DFT results

Task: estimate the r2SCAN ΔSCF on r2SCAN+rVV10 geometries result for a surface Hf atom (bonded to 6 O, and to Cl of the adsorbate; 1.2 Å below the adsorbate-free surface's top heavy atom) beside intact adsorbed BCl3 on pristine (001) facet of m-HfO<sub>2</sub> (areal coverage of 0.95 per square nanometer) (remark: its lab check passed, but had no case like this; the surface is metastable, as it has a lower form; its calibration, in a metal, may not carry over; at best metastable, as a reacted form is lower; a bond of the surface opens; less sure for a transition metal in a compound).
Answer: Hf 4f7/2 core ionization energy (relative to the vacuum level of the surface with no adsorbate, calibrated using one experimental peak) 22.40 eV